Computed values

* Sc-substituted polar orthorhombic Hf0.5Zr0.5O2 with Sc on 12.5% of cation sites and 3.12% of the O sites vacant to compensate it, (001) film at 0% biaxial strain, one quasi-random Hf14Zr14Sc4O62 cell, single domain, axis 1 the long one and 3 along the polarization as counted from fluorite: DFT-LDA (remark: not checked against measurements; the polar phase is strongly distorted) piezoelectric coefficient e31 1.14 C/m2, piezoelectric coefficient e32 -0.94 C/m2, piezoelectric coefficient e15 0.38 C/m2, piezoelectric coefficient e24 1.09 C/m2
* Y-substituted polar orthorhombic HfO2 with Y on 6.25% of cation sites and 1.56% of the O sites vacant to compensate it, (001) film at -3% biaxial strain, one quasi-random Hf30Y2O63 cell, single domain, axis 1 the long one and 3 along the polarization as counted from fluorite: GGA-PBEsol (remark: not checked against measurements) piezoelectric coefficient e31 -0.42 C/m2, piezoelectric coefficient e32 -1.52 C/m2, piezoelectric coefficient e15 0.09 C/m2, piezoelectric coefficient e24 0.86 C/m2
* wurtzite-type GaN containing Hf at 18.8% of cation sites and charge-balancing cation vacancies at 6.25% of cation sites, stress-free, one quasi-random Ga36Hf9N48 cell, single domain: GGA-PBEsol (remark: not checked against measurements) piezoelectric coefficient e31 -0.41 C/m2, piezoelectric coefficient e15 -0.28 C/m2, e31,f -0.97 C/m2
* La-substituted polar orthorhombic ZrO2 with La on 6.25% of cation sites and 1.56% of the O sites vacant to compensate it, (001) film at -2% biaxial strain, one quasi-random Zr30La2O63 cell, single domain, axis 1 the long one and 3 along the polarization as counted from fluorite: r2SCAN meta-GGA (remark: not checked against measurements) piezoelectric coefficient e31 -1.06 C/m2, piezoelectric coefficient e32 -2.09 C/m2, piezoelectric coefficient e15 -0.09 C/m2, piezoelectric coefficient e24 0.83 C/m2
* Ba-substituted polar orthorhombic Hf0.5Zr0.5O2 with Ba on 3.12% of cation sites and 1.56% of the O sites vacant to compensate it, (001) film at -2% biaxial strain, one quasi-random Zr16Hf15BaO63 cell, single domain, axis 1 the long one and 3 along the polarization as counted from fluorite: r2SCAN meta-GGA (remark: not checked against measurements) piezoelectric coefficient e31 -0.97 C/m2, piezoelectric coefficient e32 -1.78 C/m2, piezoelectric coefficient e15 -0.09 C/m2, piezoelectric coefficient e24 0.73 C/m2
* wurtzite-type Zn0.67Mg0.33O containing Sn at 4.17% of cation sites and charge-balancing cation vacancies at 4.17% of cation sites, stress-free, one quasi-random Zn28Mg16Sn2O48 cell, single domain: DFT-LDA (remark: not checked against measurements) piezoelectric coefficient e31 -0.47 C/m2, piezoelectric coefficient e15 -0.40 C/m2, e31,f -2.04 C/m2
* wurtzite AlN co-doped with Ca (16.7% of cation sites) and Si (16.7% of cation sites), (0001) film at -3% biaxial strain, one quasi-random Al32Ca8Si8N48 cell, single domain: GGA-PBEsol (remark: not checked against measurements) piezoelectric coefficient e31 -0.79 C/m2, piezoelectric coefficient e15 -0.62 C/m2, e31,f -0.99 C/m2
* polar orthorhombic (Pca21) ZrO2 with Y on 6.25% of the cation sites, Ga on 6.25% of the cation sites and compensating vacancies on 3.12% of the O sites, stress-free, one quasi-random Zr28Y2Ga2O62 cell, single domain, axis 1 the long one and 3 along the polarization as counted from fluorite: r2SCAN meta-GGA (remark: not checked against measurements; the polar phase is strongly distorted) piezoelectric coefficient e31 -0.12 C/m2, piezoelectric coefficient e32 -1.63 C/m2, piezoelectric coefficient e15 -0.03 C/m2, piezoelectric coefficient e24 0.86 C/m2
* Gd–Ge co-doped polar o-phase ZrO2 (Pca2_1) with Gd on 12.5% and Ge on 6.25% of cation sites, compensated by vacancies on 3.12% of O sites, stress-free, one quasi-random Zr26Gd4Ge2O62 cell, single domain, axis 1 the long one and 3 along the polarization as counted from fluorite: DFT-LDA (remark: not checked against measurements; the polar phase is strongly distorted) piezoelectric coefficient e31 0.65 C/m2, piezoelectric coefficient e32 -0.63 C/m2, piezoelectric coefficient e15 0.18 C/m2, piezoelectric coefficient e24 0.77 C/m2
* wurtzite GaN co-doped with Sr (16.7% of cation sites) and Ge (16.7% of cation sites), stress-free, one quasi-random Ga32Sr8Ge8N48 cell, single domain: GGA-PBEsol (remark: not checked against measurements; linear only in small strains) piezoelectric coefficient e31 -0.49 C/m2, piezoelectric coefficient e15 -0.30 C/m2, e31,f -0.43 C/m2
* wurtzite GaN co-doped with Ca (16.7% of cation sites) and Si (16.7% of cation sites), stress-free, one quasi-random Ga32Ca8Si8N48 cell, single domain: r2SCAN+rVV10 (remark: not checked against measurements) piezoelectric coefficient e31 -0.47 C/m2, piezoelectric coefficient e15 -0.32 C/m2, e31,f -0.73 C/m2
* polar orthorhombic (Pca21) ZrO2 with Ga on 12.5% of the cation sites and F on 6.25% of the anion sites, stress-free, one quasi-random Zr28Ga4O60F4 cell, single domain, axis 1 the long one and 3 along the polarization as counted from fluorite: HSE06 hybrid DFT (remark: not checked against measurements) piezoelectric coefficient e31 -1.44 C/m2, piezoelectric coefficient e32 -1.04 C/m2, piezoelectric coefficient e15 0.29 C/m2, piezoelectric coefficient e24 0.83 C/m2
* wurtzite GaN co-doped with Li (8.33% of cation sites) and P (8.33% of cation sites), stress-free, one quasi-random Ga40Li4P4N48 cell, single domain: r2SCAN meta-GGA (remark: not checked against measurements) piezoelectric coefficient e31 -0.39 C/m2, piezoelectric coefficient e15 -0.23 C/m2, e31,f -0.49 C/m2
* wurtzite AlN with Mg on 25% of the cation sites and Ta on 12.5% of the cation sites, (0001) film at +3% biaxial strain, one quasi-random Al30Mg12Ta6N48 cell, single domain: DFT-LDA (remark: not checked against measurements) piezoelectric coefficient e31 -0.60 C/m2, piezoelectric coefficient e15 -0.11 C/m2, e31,f -6.41 C/m2
* wurtzite AlN co-doped with Li (16.7% of cation sites) and Ta (16.7% of cation sites), stress-free, one quasi-random Al32Li8Ta8N48 cell, single domain: r2SCAN meta-GGA (remark: not checked against measurements) piezoelectric coefficient e31 -0.44 C/m2, piezoelectric coefficient e15 -0.09 C/m2, e31,f -2.47 C/m2
* Ti-substituted Pca2₁ HfO2, 12.5% of cation sites, stress-free, one quasi-random Hf28Ti4O64 cell, single domain, axis 1 the long one and 3 along the polarization as counted from fluorite: r2SCAN+rVV10 (remark: not checked against measurements) piezoelectric coefficient e31 -2.96 C/m2, piezoelectric coefficient e32 -2.08 C/m2, piezoelectric coefficient e15 -0.51 C/m2, piezoelectric coefficient e24 0.69 C/m2
* wurtzite GaN co-doped with Ca (16.7% of cation sites) and Si (16.7% of cation sites), (0001) film at -2% biaxial strain, one quasi-random Ga32Ca8Si8N48 cell, single domain: GGA-PBEsol (remark: not checked against measurements) piezoelectric coefficient e31 -0.63 C/m2, piezoelectric coefficient e15 -0.45 C/m2, e31,f -0.76 C/m2
* polar orthorhombic (Pca21) ZrO2 with Al on 6.25% of the cation sites and compensating vacancies on 1.56% of the O sites, (111) film at 0% biaxial strain, one quasi-random Zr30Al2O63 cell, single domain, axis 1 the long one and 3 along the polarization as counted from fluorite: DFT-LDA (remark: not checked against measurements) piezoelectric coefficient e31 -1.08 C/m2, piezoelectric coefficient e32 -2.05 C/m2, piezoelectric coefficient e15 -0.23 C/m2, piezoelectric coefficient e24 1.03 C/m2
* Ba-substituted polar orthorhombic ZrO2 with Ba on 6.25% of cation sites and 3.12% of the O sites vacant to compensate it, (001) film at -2% biaxial strain, one quasi-random Zr30Ba2O62 cell, single domain, axis 1 the long one and 3 along the polarization as counted from fluorite: r2SCAN+rVV10 (remark: not checked against measurements) piezoelectric coefficient e31 -0.90 C/m2, piezoelectric coefficient e32 -2.29 C/m2, piezoelectric coefficient e15 -0.11 C/m2, piezoelectric coefficient e24 0.61 C/m2
* Y–Ge co-doped polar o-phase ZrO2 (Pca2_1) with Y on 12.5% and Ge on 6.25% of cation sites, compensated by vacancies on 3.12% of O sites, stress-free, one quasi-random Zr26Y4Ge2O62 cell, single domain, axis 1 the long one and 3 along the polarization as counted from fluorite: GGA-PBEsol (remark: not checked against measurements) piezoelectric coefficient e31 1.07 C/m2, piezoelectric coefficient e32 -0.79 C/m2, piezoelectric coefficient e15 0.16 C/m2, piezoelectric coefficient e24 0.97 C/m2
* polar orthorhombic (Pca21) Hf0.5Zr0.5O2 with Ga on 12.5% of the cation sites and Ta on 12.5% of the cation sites, stress-free, one quasi-random Hf12Zr12Ga4Ta4O64 cell, single domain, axis 1 the long one and 3 along the polarization as counted from fluorite: DFT-LDA (remark: not checked against measurements) piezoelectric coefficient e31 -2.42 C/m2, piezoelectric coefficient e32 -1.92 C/m2, piezoelectric coefficient e15 -0.34 C/m2, piezoelectric coefficient e24 0.93 C/m2
* Gd-substituted polar orthorhombic ZrO2 with Gd on 6.25% of cation sites and 1.56% of the O sites vacant to compensate it, (001) film at -1% biaxial strain, one quasi-random Zr30Gd2O63 cell, single domain, axis 1 the long one and 3 along the polarization as counted from fluorite: DFT-LDA (remark: not checked against measurements) piezoelectric coefficient e31 6.28 C/m2, piezoelectric coefficient e32 -2.43 C/m2, piezoelectric coefficient e15 0.31 C/m2, piezoelectric coefficient e24 1.47 C/m2
* Y-substituted polar orthorhombic Hf0.5Zr0.5O2 with Y on 12.5% of cation sites and 3.12% of the O sites vacant to compensate it, stress-free, one quasi-random Hf14Zr14Y4O62 cell, single domain, axis 1 the long one and 3 along the polarization as counted from fluorite: HSE06 hybrid DFT (remark: not checked against measurements) piezoelectric coefficient e31 -0.14 C/m2, piezoelectric coefficient e32 -0.98 C/m2, piezoelectric coefficient e15 0.17 C/m2, piezoelectric coefficient e24 0.66 C/m2
* wurtzite-type Al0.67Sc0.33N containing Hf at 12.5% of cation sites and charge-balancing cation vacancies at 4.17% of cation sites, stress-free, one quasi-random Al24Sc16Hf6N48 cell, single domain: r2SCAN+rVV10 (remark: not checked against measurements) piezoelectric coefficient e31 -0.75 C/m2, piezoelectric coefficient e15 -0.11 C/m2, e31,f -3.45 C/m2